Simulation summary

Compound, Space group, System, Functional, Result
monoclinic Li2PbGeS3Se, #8, under biaxial strain of +1% in the (010) plane, PBEsol, total energy per atom referenced to zero strain 0.943 meV/atom; mean in-plane stress σ∥ (positive = tensile) 0.707 GPa
double perovskite MgLa2GeO6, -, uniaxial [11-20] strain of +2%, PBEsol+D3(BJ), "total energy per atom referenced to zero strain 2.388 meV/atom; σ (uniaxial, tension positive) 4.744 GPa"
trigonal ordered Ge0.25Si0.75, #156, under biaxial strain of +2.4% in the (0001) plane, r2SCAN, total energy per atom referenced to zero strain 16.20 meV/atom; mean in-plane stress σ∥ (positive = tensile) 5.067 GPa
orthorhombic GaAl3N3P, #38, uniaxial [010] strain of -1.5%, r2SCAN, "total energy per atom referenced to zero strain 2.212 meV/atom; σ (uniaxial, tension positive) -3.653 GPa"
Mg3BN3, P4/mmm, -1% biaxial strain in the (001) plane, r2SCAN, total energy per atom referenced to zero strain 2.231 meV/atom; mean in-plane stress σ∥ (positive = tensile) -3.164 GPa
rhombohedral ordered Ge0.5Sn0.5S0.75Se0.25, #160, applied [1-100]–[0001] shear of +3.38%, PBEsol, total energy per atom referenced to zero strain 3.025 meV/atom; τ 1.394 GPa
10H-ZnS, -, under biaxial strain of +0.75% in the (11-20) plane, Stillinger-Weber (force field), total energy per atom referenced to zero strain 0.667 meV/atom; mean in-plane stress σ∥ (positive = tensile) 0.718 GPa
trigonal Pb3Sn3S4Se2, #156, uniaxial [0001] strain of +2%, N12, "total energy per atom referenced to zero strain 0.684 meV/atom; σ (uniaxial, tension positive) 0.548 GPa"